| Formula | Symmetry | Theory | Average S nearest-neighbor distance [angstrom] |
|---|---|---|---|
| Rb<sub>2</sub>CaZn<sub>2</sub>S<sub>4</sub> | C2/m, #12 | DFT-HSE06 | 2.354 |